{"formula": "trivanadium tetrasulfide (V3S4)", "sg": "P6_3/m", "case": "no spin", "xc": "r²SCAN+rVV10", "mass per unit volume [g/cm^3]": 4.09, "energy of cohesion [eV/atom]": 5.05, "DOS(EF) [per eV per atom]": 0.542}